DFT results

When cubic Ni4TiGeO8 (F-43m) is calculated with r²SCAN+U (remark: without scattering by spins), the a-axis lattice thermal conductivity κ_lat at 300 K (r2SCAN+U, phonon BTE) is 26.46 W m⁻¹ K⁻¹, the lattice thermal conductivity along the b axis at 300 K (BTE, r2SCAN+U) is 26.46 W m⁻¹ K⁻¹, the c-axis lattice thermal conductivity at 300 K from the Boltzmann transport equation with r2SCAN+U is 26.46 W m⁻¹ K⁻¹, the lattice thermal conductivity along the most conductive direction at 300 K (BTE, r2SCAN+U) is 26.46 W m⁻¹ K⁻¹ and the average lattice thermal conductivity of the isotopically pure crystal at 300 K (BTE, r2SCAN+U) is 27.05 W m⁻¹ K⁻¹.

When triclinic NiV3O8 (P1) is calculated with r²SCAN+U (remark: without scattering by spins), the a-axis lattice thermal conductivity κ_lat at 300 K (r2SCAN+U, phonon BTE) is 5.41 W m⁻¹ K⁻¹, the lattice thermal conductivity along the b axis at 300 K (BTE, r2SCAN+U) is 4.41 W m⁻¹ K⁻¹, the c-axis lattice thermal conductivity at 300 K from the Boltzmann transport equation with r2SCAN+U is 4.43 W m⁻¹ K⁻¹, the lattice thermal conductivity along the most conductive direction at 300 K (BTE, r2SCAN+U) is 5.49 W m⁻¹ K⁻¹ and the average lattice thermal conductivity of the isotopically pure crystal at 300 K (BTE, r2SCAN+U) is 4.81 W m⁻¹ K⁻¹.

We ran r²SCAN+U on rhombohedral CaGaTi(PO4)3 (R3c) and found that its a-axis lattice thermal conductivity κ_lat at 300 K (r2SCAN+U, phonon BTE) is 1.70 W m⁻¹ K⁻¹, its lattice thermal conductivity along the b axis at 300 K (BTE, r2SCAN+U) is 1.70 W m⁻¹ K⁻¹, its c-axis lattice thermal conductivity at 300 K from the Boltzmann transport equation with r2SCAN+U is 1.57 W m⁻¹ K⁻¹, its lattice thermal conductivity along the most conductive direction at 300 K (BTE, r2SCAN+U) is 1.70 W m⁻¹ K⁻¹, its MFP above which phonons contribute half of κL at 300 K from the Boltzmann transport equation with r²SCAN+U is 2.7 nm and its average lattice thermal conductivity of the isotopically pure crystal at 300 K (BTE, r2SCAN+U) is 1.66 W m⁻¹ K⁻¹.

When monoclinic Mg2NiNb2O8 (C2/c) is calculated with r²SCAN+U (remark: without scattering by spins), the a-axis lattice thermal conductivity κ_lat at 300 K (r2SCAN+U, phonon BTE) is 5.24 W m⁻¹ K⁻¹, the lattice thermal conductivity along the b axis at 300 K (BTE, r2SCAN+U) is 5.47 W m⁻¹ K⁻¹, the c-axis lattice thermal conductivity at 300 K from the Boltzmann transport equation with r2SCAN+U is 6.94 W m⁻¹ K⁻¹, the lattice thermal conductivity along the most conductive direction at 300 K (BTE, r2SCAN+U) is 7.09 W m⁻¹ K⁻¹ and the average lattice thermal conductivity of the isotopically pure crystal at 300 K (BTE, r2SCAN+U) is 5.91 W m⁻¹ K⁻¹.

We ran r²SCAN+U on rhombohedral MgNiF6 (R-3) and found that its a-axis lattice thermal conductivity κ_lat at 300 K (r2SCAN+U, phonon BTE) is 9.23 W m⁻¹ K⁻¹, its lattice thermal conductivity along the b axis at 300 K (BTE, r2SCAN+U) is 9.23 W m⁻¹ K⁻¹, its c-axis lattice thermal conductivity at 300 K from the Boltzmann transport equation with r2SCAN+U is 12.23 W m⁻¹ K⁻¹, its lattice thermal conductivity along the most conductive direction at 300 K (BTE, r2SCAN+U) is 12.23 W m⁻¹ K⁻¹, its MFP above which phonons contribute half of κL at 300 K from the Boltzmann transport equation with r²SCAN+U is 37.1 nm and its average lattice thermal conductivity of the isotopically pure crystal at 300 K (BTE, r2SCAN+U) is 10.29 W m⁻¹ K⁻¹.

When triclinic Pb5Ti5O14 (P1) is calculated with r²SCAN+U, the a-axis lattice thermal conductivity κ_lat at 300 K (r2SCAN+U, phonon BTE) is 1.72 W m⁻¹ K⁻¹, the lattice thermal conductivity along the b axis at 300 K (BTE, r2SCAN+U) is 2.05 W m⁻¹ K⁻¹, the c-axis lattice thermal conductivity at 300 K from the Boltzmann transport equation with r2SCAN+U is 2.47 W m⁻¹ K⁻¹, the lattice thermal conductivity along the most conductive direction at 300 K (BTE, r2SCAN+U) is 2.59 W m⁻¹ K⁻¹, the MFP above which phonons contribute half of κL at 300 K from the Boltzmann transport equation with r²SCAN+U is 16.1 nm and the average lattice thermal conductivity of the isotopically pure crystal at 300 K (BTE, r2SCAN+U) is 2.06 W m⁻¹ K⁻¹.

We ran r²SCAN+U on triclinic CuZn2V2O8 (P-1) (remark: without scattering by spins) and found that its a-axis lattice thermal conductivity κ_lat at 300 K (r2SCAN+U, phonon BTE) is 7.00 W m⁻¹ K⁻¹, its lattice thermal conductivity along the b axis at 300 K (BTE, r2SCAN+U) is 5.96 W m⁻¹ K⁻¹, its c-axis lattice thermal conductivity at 300 K from the Boltzmann transport equation with r2SCAN+U is 4.56 W m⁻¹ K⁻¹, its lattice thermal conductivity along the most conductive direction at 300 K (BTE, r2SCAN+U) is 7.51 W m⁻¹ K⁻¹ and its average lattice thermal conductivity of the isotopically pure crystal at 300 K (BTE, r2SCAN+U) is 5.82 W m⁻¹ K⁻¹.

When monoclinic CaV2(AsO4)2F2 (C2) is calculated with r²SCAN+U (remark: without scattering by spins), the a-axis lattice thermal conductivity κ_lat at 300 K (r2SCAN+U, phonon BTE) is 2.92 W m⁻¹ K⁻¹, the lattice thermal conductivity along the b axis at 300 K (BTE, r2SCAN+U) is 2.88 W m⁻¹ K⁻¹, the c-axis lattice thermal conductivity at 300 K from the Boltzmann transport equation with r2SCAN+U is 2.63 W m⁻¹ K⁻¹, the lattice thermal conductivity along the most conductive direction at 300 K (BTE, r2SCAN+U) is 3.26 W m⁻¹ K⁻¹ and the average lattice thermal conductivity of the isotopically pure crystal at 300 K (BTE, r2SCAN+U) is 2.90 W m⁻¹ K⁻¹.

When spinel nickel germanate is calculated with r²SCAN+U+rVV10 (remark: without scattering by spins), the a-axis lattice thermal conductivity κ_lat at 300 K (r2SCAN+U, phonon BTE) is 39.80 W m⁻¹ K⁻¹, the lattice thermal conductivity along the b axis at 300 K (BTE, r2SCAN+U) is 39.80 W m⁻¹ K⁻¹, the c-axis lattice thermal conductivity at 300 K from the Boltzmann transport equation with r2SCAN+U is 39.80 W m⁻¹ K⁻¹, the average lattice thermal conductivity of the isotopically pure crystal at 300 K (BTE, r2SCAN+U) is 41.28 W m⁻¹ K⁻¹ and the lattice thermal conductivity along the most conductive direction at 300 K (BTE, r2SCAN+U) is 39.80 W m⁻¹ K⁻¹.

We ran r²SCAN+U on Mn5VO8 (P-1) (remark: without scattering by spins) and found that its a-axis lattice thermal conductivity κ_lat at 300 K (r2SCAN+U, phonon BTE) is 3.46 W m⁻¹ K⁻¹, its lattice thermal conductivity along the b axis at 300 K (BTE, r2SCAN+U) is 4.02 W m⁻¹ K⁻¹, its c-axis lattice thermal conductivity at 300 K from the Boltzmann transport equation with r2SCAN+U is 3.87 W m⁻¹ K⁻¹, its lattice thermal conductivity along the most conductive direction at 300 K (BTE, r2SCAN+U) is 4.04 W m⁻¹ K⁻¹ and its average lattice thermal conductivity of the isotopically pure crystal at 300 K (BTE, r2SCAN+U) is 3.78 W m⁻¹ K⁻¹.

We ran r²SCAN+U on monoclinic Bi3FeO7 (P2_1) (remark: without scattering by spins) and found that its a-axis lattice thermal conductivity κ_lat at 300 K (r2SCAN+U, phonon BTE) is 1.93 W m⁻¹ K⁻¹, its lattice thermal conductivity along the b axis at 300 K (BTE, r2SCAN+U) is 2.17 W m⁻¹ K⁻¹, its c-axis lattice thermal conductivity at 300 K from the Boltzmann transport equation with r2SCAN+U is 1.60 W m⁻¹ K⁻¹, its lattice thermal conductivity along the most conductive direction at 300 K (BTE, r2SCAN+U) is 2.17 W m⁻¹ K⁻¹ and its average lattice thermal conductivity of the isotopically pure crystal at 300 K (BTE, r2SCAN+U) is 1.90 W m⁻¹ K⁻¹.

We ran r²SCAN+U on delafossite AgFeO2 (R-3m) (remark: without scattering by spins) and found that its a-axis lattice thermal conductivity κ_lat at 300 K (r2SCAN+U, phonon BTE) is 17.25 W m⁻¹ K⁻¹, its lattice thermal conductivity along the b axis at 300 K (BTE, r2SCAN+U) is 17.25 W m⁻¹ K⁻¹, its c-axis lattice thermal conductivity at 300 K from the Boltzmann transport equation with r2SCAN+U is 26.79 W m⁻¹ K⁻¹, its lattice thermal conductivity along the most conductive direction at 300 K (BTE, r2SCAN+U) is 26.79 W m⁻¹ K⁻¹ and its average lattice thermal conductivity of the isotopically pure crystal at 300 K (BTE, r2SCAN+U) is 20.62 W m⁻¹ K⁻¹.